DFT results

C6H5N2O6Rb [P21/c] was studied in r²SCAN+rVV10, where its average volume of rubidium atoms by Bader partitioning equals 24.7 Å3, its average volume of carbon atoms by Bader partitioning equals 9.3 Å3, its average volume of oxygen atoms by Bader partitioning equals 16.0 Å3, its average volume of nitrogen atoms by Bader partitioning equals 7.0 Å3 and its average volume of hydrogen atoms by Bader partitioning equals 4.2 Å3.
tetragonal TiCrMn$_{2}$ intermetallic [P4/mmm] was studied in r2SCAN meta-GGA, where its saturation magnetization equals 0.36 T and its spin polarization P at the Fermi energy equals -9 %.
Within r2SCAN meta-GGA, Y3Au4Al2 [Amm2] is found to have an interband contribution to ε$_{2}$ at 3 eV of 11 and an interband contribution to ε$_{2}$ at 5 eV of 6.6.
Within r2SCAN meta-GGA, monoclinic CaAu$_{11}$In intermetallic [C2/m] is found to have a real part of the relative permittivity at 633 nm of -14 and an optical dielectric constant (imaginary part, 633 nm) of 11.